Simulation summary

According to DFT (r2SCAN), Ag2ZnPbTe4 [I-42m] (remark: without LO-TO splitting) has a top zone-centre optical mode of 177 cm⁻¹.
At the LAK level, Ti2InZn [P4/mmm] shows a ΔE_f of -0.15 eV atom⁻¹.
At the hybrid DFT (HSE06) level, BaSrPdMg [R3m] shows a calculated band gap E_g of 0.00 eV.
At the DFT (r2SCAN) level, InAlN2 [R-3m] shows a length of lattice vector a of 3.076 Å, a cell length c of 15.29 Å, a D_calc of 6.753 g/cm3, a ⟨d_NN⟩ of 2.141 Å, a minimum first-shell coordination distance d_min of N of 2.091 Å and a d_max from N to its first coordination shell of 2.289 Å.
According to rev-vdW-DF2, Cs2Au2HfSe3S [P1] has a calculated direct band gap of 1.262 eV.
According to DFT (r2SCAN), LaZrCu2Sb2 [P-3m1] (in the LaZrPd2Sb2 lattice) has a ρλ product along [001] of 14.04 10⁻¹⁶ Ω m².
At the DFT (PBEsol) level, MgWPd6 [P4/mmm] shows a ΔE_f of -0.33 eV atom⁻¹.
At the DD-r2SCANH level, AgTaO3 [Pm-3m] shows a calculated band gap E_g of 3.84 eV.